Calculated properties

- amorphous InGaZnO4 (cooled at 3 K/ps), O atom (bonded to 2 In, 1 Ga and 1 Zn; 2.53 Å from the defect) at an O vacancy holding one H (charge -1; as H on metal; the missing O was bonded to 1 In and 2 Ga; nearest metals Ga at 1.6 Å, In at 1.6 Å, Ga at 2.2 Å, In at 3.1 Å and Ga at 3.6 Å): HSE06 on r²SCAN geometries (remark: such values missed their lab check; a learned potential made the glass; metals trap two of the electrons, and in HSE06 such forms are almost never as stable as charge +1) oxygen-17 quadrupolar coupling C_Q 3.00 MHz